Calculations on CsMg4P2As (space group P4/mmm) with DFT (r2SCAN) yield a unit-cell edge length a of 4.406 Å and a c-axis lattice parameter of 10.66 Å. Calculations on BaSrUNiO6 (space group F-43m) with HISS yield a bulk elastic modulus of 137 GPa. Calculations on Pt_Ni in ZrNi4Cu (space group F-43m) (1/16 substitution) with DFT-PBEsol yield an electronic DOS in a window of about ±0.4 eV centered on the Fermi energy of 0.707 states/eV per atom. With DFT (r2SCAN), we obtain for Zn substituting for Ga in Zr6AuGa (space group Pm-3) (1 in 4) an electronic DOS in a window of about ±0.4 eV centered on the Fermi energy of 0.876 states/eV per atom. With PET-MAD-S 1.6 (machine-learned potential), we obtain for Ag5Al2 (space group I4/mmm) a formation energy per atom of -0.02 eV atom⁻¹. With DFT (r2SCAN), we obtain for a SrRhGa3(1 0 0) slab (space group I4mm) (t_film = 6.5 Å) a computed Eg of 0.00 eV. Calculations on Zn_Ga (site 2 of 2) in In3GaO6 (space group R-3) (1/4 substitution) with r²SCAN+D3(BJ)-ATM yield a total spin magnetic moment of the cell of 1 μ_B and a maximum local spin moment of 0.130 μ_B. Calculations on Ga_Sn in HfSnSe4 (space group P-3m1) (1/6 substitution) with HSEsol (remark: doubtful: a hybrid seldom loses a moment, so this one has probably kept a false state from its start) yield a computed maximum gap around the Fermi energy of 1.005 eV, a computed E_LUMO − E_HOMO of 0.000 eV, a total spin magnetic moment of the cell of 0.000 μ_B and a maximum local spin moment of 0.001 μ_B. With DFT (r2SCAN), we obtain for ScAsS (space group P4/nmm) a unit-cell edge length a of 3.666 Å and a c-axis lattice parameter of 8.080 Å. Calculations on Si_Li^{0} in Li2SrSiO4 (space group I-42m) (32-atom simulation cell) with hybrid DFT (HSE06) yield a computed maximum gap around the Fermi energy of 2.240 eV, a computed E_LUMO − E_HOMO of 2.240 eV, a total spin magnetic moment of the cell of 1 μ_B and a maximum local spin moment of 0.251 μ_B. With DFT (LDA), we obtain for an AuCu3In(0 0 1) slab (space group Imma) (t_film = 6.4 Å) a vacuum work function of 4.38 eV. With rMGGAC, we obtain for a neutral Te vacancy (site 3 of 5) in HfPd4Te5Se5 (space group P3m1) (45-atom cell) an electronic DOS in a window of about ±0.4 eV centered on the Fermi energy of 0.368 states/eV per atom. Calculations on P substituting for S (site 4 of 4) in TaWS4 (space group R3m) (1 in 16) with r²SCAN+D3(BJ) yield a ΔE_sub of 2.26 eV. With DFT (r2SCAN), we obtain for the (110) surface of Cu8Si (space group I4/mmm) (16.0 Å film) a surface energy γ of 1.76 J m⁻². Calculations on a 2D form of Nb3TeCl7 (space group P-3m1) (1 monolayer) with r²SCAN+D3(BJ) yield a computed minimum vertical band gap of 0.985 eV. Calculations on ZnGa2PoTe3 (space group Cm) with PET-MAD-S 1.6 (machine-learned potential) yield a formation energy per atom of -0.42 eV atom⁻¹. Calculations on a Zr3TaC2N2(11-20) slab (space group R-3m) (t_film = 4.8 Å) with hybrid DFT (HSE06) yield an electronic DOS in a window of about ±0.2 eV centered on the Fermi energy of 0.303 states/eV per atom. With DFT-PBEsol, we obtain for Ni3Cu2Al3 (space group P-1) (remark: without LO-TO splitting) a maximum zone-center phonon frequency (no LO-TO splitting) of 375 cm⁻¹. Calculations on the (11-20) surface of Pt2PdGe4 (space group R-3m) (9.9 Å film) with hybrid DFT (HSE06) yield an electronic DOS in a window of about ±0.2 eV centered on the Fermi energy of 0.318 states/eV per atom. With DFT-PBEsol, we obtain for N_O (next to 1 Mg, 2 Sn and 1 Zn) in MgZn3Sn2O8 (space group C2/m) (1/16 substitution) a total spin magnetic moment of the cell of 0.946 μ_B and a maximum local spin moment of 0.472 μ_B. Calculations on Be2SnGeP4 (space group I-4) with DFT-PBEsol yield a V/N of 18.5 Å^3/atom. Calculations on a MgHf2Ir3(1 0 1) slab (space group P4/mmm) (t_film = 12.0 Å) with DFT (LDA) yield a computed Eg of 0.00 eV. With DFT-PBEsol, we obtain for a CsCl2(1 0 0) slab (space group I4/mmm) (t_film = 9.4 Å) an EA of 4.02 eV. Calculations on a SrPdSb(11-20) slab (space group P-6m2) (t_film = 11.3 Å) with hybrid DFT (HSE06) (remark: doubtful: it includes the strain energy of another functional's geometry) yield a surface energy γ of 0.88 J m⁻². Calculations on the (100) surface of K2HgGeSe4 (space group I-42m) (4.0 Å film) with DFT-PBEsol yield a computed minimum vertical band gap of 2.115 eV. With DFT (r2SCAN), we obtain for a neutral Al vacancy in RuCo2NiAl4 (space group P4/mmm) (32-atom cell, from the pure elements) a formation energy E_f of 3.72 eV. With PET-OMAD-S (machine-learned potential), we obtain for Rh3BSn (space group I4/mcm) a lowest zone-center optical phonon frequency (negative if imaginary) of 74.81 cm⁻¹. Calculations on V_Fe^{0} in Ba3CaFe2O9 (space group P-3m1) (30-atom simulation cell) with DFT (r2SCAN) yield a maximum local spin moment of 2.398 μ_B. Calculations on the (100) surface of RuB (space group Immm) (8.7 Å film) with DFT (r2SCAN) yield a vacuum work function of 4.78 eV. With HISS+SOC, we obtain for a 2D form of CdHgAsBr (space group Pmma) (1 monolayer) an ionisation energy of 6.24 eV. With hybrid DFT (HSE06), we obtain for Sr substituting for Zr (8-fold site) in Zr3GeO8 (space group I-42m) (1 in 6) (remark: doubtful: it includes the strain energy of another functional's geometry) a ΔE_sub of 8.36 eV. Calculations on TiCuAg3Al (space group Amm2) with DFT (r2SCAN) yield a formation energy per atom of -0.03 eV atom⁻¹.